Computed values

At the HSE06 on r2SCAN geometries level, interstitial Fe at the intrinsic stacking fault on (111) in Si (Fd$\bar{3}$m, no. 227) (charge 0) (remark: not checked against measurements) shows a segregation energy (on the lowest site in the fault, negative if bound) of 0.100 eV. At the PBEsol on r2SCAN geometries level, Y on Ru's site at the I1 stacking fault on (0001) in Ru (P6$_3$/mmc, no. 194) (remark: not checked against measurements; the reference site may not be converged) shows a segregation energy (on the site nearest the fault plane, negative if bound) of -0.616 eV. According to RPBE on r2SCAN geometries, Si on Pt's site at the intrinsic stacking fault on (111) in Pt (Fm$\bar{3}$m, no. 225) (remark: not checked against measurements; a lower structure may be missing; may be too low, as whole planes slid) has a segregation energy (on the site nearest the fault plane, negative if bound) of -0.579 eV. At the HSE06 on r2SCAN geometries (VASP) level, Sb on Si's site at the quadruple Shockley stacking fault (4,4) on (0001) in SiC (P6$_3$mc, no. 186) (4H polytype, Zhdanov numbers counted towards the Si face, charge +1) (remark: not checked against measurements; uncertain by about 0.01 eV from the potential step across the fault) shows a segregation energy (on the site nearest the fault plane, negative if bound, from the bulk's hexagonal site, from the side of the polar fault on which the guest's energy is lower) of 0.130 eV and a segregation energy (on the lowest site near the fault, negative if bound, from the bulk's hexagonal site, from the side of the polar fault on which the guest's energy is lower) of 0.118 eV. At the RPBE on r2SCAN geometries level, Co on Ir's site at the coherent twin boundary on (111) in Ir (Fm$\bar{3}$m, no. 225) (remark: not checked against measurements) shows a segregation energy (on the site nearest the fault plane, negative if bound) of -0.111 eV. According to PBEsol on r2SCAN geometries, Ga on Nb's site at the top of the slip by 1/2[1-11] on (110) in Nb (Im-3m) (remark: not checked against measurements) has a segregation energy (on the site nearest the fault plane, negative if bound) of -0.043 eV. According to RPBE on r2SCAN geometries, Ga on Si's site at the stacking fault on (110) in WSi2 (I4/mmm) (with a shift of 1/4[1-11]) (remark: not checked against measurements) has a segregation energy (on the site nearest the fault plane, negative if bound) of -0.132 eV. According to PBEsol on r2SCAN geometries, Sc on Ti's site at the I2 stacking fault on (0001) in Ti (P6$_3$/mmc, no. 194) (remark: not checked against measurements) has a segregation energy (on the site nearest the fault plane, negative if bound) of 0.042 eV and a segregation energy (on the lowest site near the fault, negative if bound) of 0.005 eV.